When a Cl atom (bonded to B, and to Hf of the surface; Cl-B 1.97 Å, Cl-surface Hf 2.62 Å) of intact adsorbed BCl3 on HfO₂ (amorphous, 6.7 surface F per nm²) (coverage 0.84 per nm²) is calculated with PBEsol ΔSCF on r2SCAN+rVV10 geometries (remark: not checked against measurements; one small patch, and a learned potential made the glass; the surface is metastable, as it has a lower form), the Cl 2p3/2 binding energy shift relative to Cl bonded to B in gas-phase BCl₃ is -1.78 eV.

When a Cl atom (bonded to O of the surface) of reacted Cl2 (split into Cl (on O) and Cl (on Ga)) on bare β-Ga2O3(010) (coverage 0.73 per nm²) is calculated with HSE06 ΔSCF on r2SCAN+rVV10 geometries (remark: not checked against measurements; the surface is metastable, as it has a lower form; other products may be lower; less sure, as electrons probably drifted into a level that the hole pulls down), the Cl 2p3/2 BE shift (reference: Cl attached to Cl in Cl₂ vapor) is -0.39 eV.

We ran r2SCAN ΔSCF on r2SCAN+rVV10 geometries on a Cl atom (bonded to W) of intact adsorbed WCl5 on bare Co(0001) (coverage 1.19 per nm²) (remark: not checked against measurements; a charge-transfer final state, so the main line may lie higher) and found that its BE(Cl 2p3/2) + Φ(adsorbate-free surface) − BE(Cl 2p3/2, Cl bonded to H in HCl gas) is -4.64 eV and its Cl 2p3/2 BE shift due to final-state effects, referenced to Cl bound to H in HCl vapor (WF of the adsorbate-free surface added to the BE) is -3.93 eV.

We ran PBEsol ΔSCF on r2SCAN+rVV10 geometries on a Cl atom (in Cl5Si2; bonded to Si; Cl-Si 2.09 Å; one of 2 alike) of reacted Si2Cl6 (split into Cl5Si2 (on Cu) and Cl (on Cu)) on adsorbate-free Cu (100) facet (coverage 0.99 per nm²) (remark: not checked against measurements; other products may be lower) and found that its BE(Cl 2p3/2) + Φ(adsorbate-free surface) − BE(Cl 2p3/2, Cl bonded to Si in Si₂Cl₆ gas) is -2.74 eV.

When a Cl atom (bonded to Al of the surface) of the adsorbed product of the step BCl3 → BCl2* + Cl* on Al₂O₃(0001) (α phase, clean surface) (coverage 0.73 per nm²) is calculated with HSE06 ΔSCF on r2SCAN+rVV10 geometries (remark: not checked against measurements; the product may have lower forms), the Cl 2p3/2 binding energy shift relative to Cl bonded to B in gas-phase BCl₃ is -3.71 eV.

We ran HSE06 ΔSCF on r2SCAN+rVV10 geometries on a Cl atom (bonded to 3 Y of the surface) of reacted SiMe3Cl (split into C3H9Si (on O) and Cl (on Y)) on OH-terminated bixbyite Y₂O₃(111) with a bridging OH density of 3.1 nm⁻² (coverage 0.52 per nm²) (remark: not checked against measurements; other products may be lower) and found that its Cl 2p3/2 XPS chemical shift from Cl bound to Si in gas-phase chlorotrimethylsilane (TMSCl) is -3.07 eV.

We ran RPBE ΔSCF on r2SCAN+rVV10 geometries on a Cl atom (in Cl4Mo; bonded to Mo, and to Ir of the surface; one of 3 alike) of the adsorbed product of the step MoCl5 → MoCl4* + Cl* on adsorbate-free Ir (111) facet (coverage 0.98 per nm²) (remark: not checked against measurements; the product may have lower forms) and found that its BE(Cl 2p3/2) + Φ(adsorbate-free surface) − BE(Cl 2p3/2, Cl bonded to H in HCl gas) is -3.62 eV.

When a Cl atom (bonded to Mo; one of 2 alike) of gaseous dichlorodioxomolybdenum (MoO2Cl2) (isolated molecule) is calculated with all-electron r2SCAN ΔSCF on r2SCAN+rVV10 geometries (remark: its lab check passed, but lacked some of these elements), the Cl 2p3/2 binding energy shift relative to Cl bonded to H in gas-phase HCl is -0.83 eV.

When a Cl atom (in Cl4Ta; bonded to Ta; accepting an H bond from O; one of 4 alike) of the adsorbed product of the step O-H* + TaCl5 → O-TaCl4* + HCl on amorphous Ta2O5 with 4.7 OH per nm² (coverage 0.79 per nm²) is calculated with r2SCAN ΔSCF on r2SCAN+rVV10 geometries (remark: not checked against measurements; one small patch, and a learned potential made the glass; the surface is metastable, as it has a lower form; the product may have lower forms), the Cl 2p3/2 binding energy shift with respect to the mean Cl bonded to Ta in the free TaCl₅ molecule (5 atoms) is -2.30 eV, the initial-state Cl 2p3/2 core-level shift vs. Cl bonded to Ta in gas-phase TaCl₅, averaged over 5 such atoms is -1.47 eV and the core-hole screening (final-state) term of the Cl 2p3/2 shift relative to Cl bonded to Ta in gaseous TaCl₅, a 5-atom average is -0.83 eV.

When a Cl atom (bonded to As; one of 3 alike) of gaseous arsenic trichloride (AsCl3) (isolated molecule) is calculated with all-electron r2SCAN ΔSCF on r2SCAN+rVV10 geometries (remark: its lab check passed, but lacked some of these elements), the Cl 2p3/2 binding energy shift relative to Cl bonded to H in gas-phase HCl is -1.32 eV.

We ran PBEsol ΔSCF on r2SCAN+rVV10 geometries on a Cl atom (bonded to Si and Co of the surface; one of 2 alike) of reacted SnCl4 (split into Cl2Sn (on Co and Si) and 2 × Cl (on Co and Si)) on bare CoSi2(111), ending in a Si-Co-Si trilayer (coverage 0.91 per nm²) (remark: not checked against measurements; other products may be lower) and found that its BE(Cl 2p3/2) + Φ(adsorbate-free surface) − BE(Cl 2p3/2, Cl bonded to Sn in SnCl₄ gas) is -2.13 eV.

When a Cl atom (bonded to Si; accepting an H bond from O; one of 2 alike) of intact adsorbed SiCl2 on α-cristobalite SiO₂(101) surface with 2.4 OSi(CH3)3 and 2.4 OH groups per nm² (coverage 0.61 per nm²) is calculated with PBEsol ΔSCF on r2SCAN+rVV10 geometries (remark: not checked against measurements; one of several forms of this termination; at best metastable, as a reacted form is lower), the Cl 2p3/2 binding energy shift relative to Cl bonded to Si in gas-phase SiCl₂ is -2.31 eV.

We ran PBEsol ΔSCF on r2SCAN+rVV10 geometries on a Cl atom (in Cl3Si; bonded to Si, and to Ti of the surface; Cl-Si 2.11 Å, Cl-surface Ti 2.67 Å) of the adsorbed product of the step Si2Cl6 → SiCl3* + SiCl3* (SiCl3 = trichlorosilyl) on bare r-TiO₂(110) (rutile phase) (coverage 0.87 per nm²) (remark: not checked against measurements; the product may have lower forms) and found that its Cl 2p3/2 binding energy shift relative to Cl bonded to Si in gas-phase Si₂Cl₆ is -0.90 eV.

We ran HSE06 ΔSCF on r2SCAN+rVV10 geometries on a Cl atom (in ClH2Si; bonded to Si) of reacted SiH2Cl2 (split into ClH2Si (on Ge) and Cl (on Si)) on bare Si0.5Ge0.5(100), with buckled dimers (p(2×2)) (coverage 0.82 per nm²) (remark: not checked against measurements; one random arrangement of the alloy; other products may be lower) and found that its Cl 2p3/2 binding energy shift relative to Cl bonded to Si in gas-phase SiH₂Cl₂ is -1.91 eV.

When a Cl atom (bonded to W) of intact adsorbed WOCl4 on adsorbate-free Rh (111) facet (coverage 1.01 per nm²) is calculated with RPBE ΔSCF on r2SCAN+rVV10 geometries (remark: not checked against measurements; partly dissociated, with a bond stretched by over 18%; at best metastable, as a reacted form is lower; a charge-transfer final state, so the main line may lie higher), the BE(Cl 2p3/2) + Φ(adsorbate-free surface) − BE(Cl 2p3/2, Cl bonded to W in WOCl₄ gas) is -2.85 eV.

When a Cl atom (no bond to the surface; accepting an H bond from O) of reacted Cl2 (split into Cl (on Ge) and Cl (with no bond to the surface)) on Ge(100)-(2×1) with every dimer capped by one OH and one H, the OH groups aligned on one side of the row (coverage 0.78 per nm²) is calculated with r2SCAN ΔSCF on r2SCAN+rVV10 geometries (remark: not checked against measurements; other products may be lower), the Cl 2p3/2 BE shift (reference: Cl attached to Cl in Cl₂ vapor) is -6.13 eV, the Cl 2p3/2 initial-state shift vs Cl bound to Cl in gaseous Cl₂ is -3.18 eV and the final-state part of ΔBE(Cl 2p3/2) vs. Cl bonded to Cl in Cl₂(g) is -2.95 eV.